First-principles data

When tetragonal lanthanum silver molybdenum oxide LaAgMo2O8 [I-4] is calculated with HSE06, the computed smallest valence-to-conduction band separation at the same k-point is 4.07 eV.

When rhombohedral cesium potassium bismuth chloride Cs2KBiCl6 [R-3] is calculated with r²SCAN+rVV10 (remark: without LO-TO splitting), the ω_max(Γ) is 271 1/cm.

When Cu3Ge4As7 [R3] is calculated with r2SCAN, the average volume per atom is 22 Å^3/atom.

When monoclinic MgBCH [P2/c] is calculated with r2SCAN, the formation energy is -0.2 eV per atom.

When O1-NiO2 [P-3m1] is calculated with r²SCAN+U, the volumetric mass density is 4.89 g cm⁻³.

We ran scattering in proportion to the density of states in r²SCAN with spin-orbit coupling on tetragonal SrNdON [P4/mmm] (temperature: 600, doping: 20) and found that its Seebeck coefficient at 600 K and an electron concentration of 10²⁰ cm⁻³ with a scattering rate proportional to the density of states is -48 uV/K and its p-type Seebeck coefficient S (10²⁰ cm⁻³, 600 K, DOS-proportional scattering) is 85 uV/K.

When triclinic ScCr3Se4S2 [P-1] is calculated with HSE06, the formation energy is -1.2 eV per atom.

When orthorhombic Lu-Cd-Sn compound Lu2Cd3Sn3 [Fmmm] (wavelength: 633, thickness: 10) is calculated with r2SCAN, the plasma energy (minimum over polarisation directions) is 5.43 eV, the second-largest principal plasma energy ħω_p as a fraction of the largest is 0.99, the reflectance (633 nm) is 70 %, the −ε_1/ε_2 at 633 nm is 0.65, the L* is 86 and the a* (CIE 1976 L*a*b*) is 0.00.